* amorphous InGaZnO4 (cooled at 270 K/ps), In atom (neighbours O at 2.02, 2.12, 2.18, 2.27, 2.28 and 2.30 Å; nearest metal In at 3.00 Å), defect-free, quenched sample 3: r2SCAN (remark: not checked against measurements; a learned potential made the glass) initial-state In 1s binding-energy shift (relative to its element's mean in the defect-free film) -0.28 eV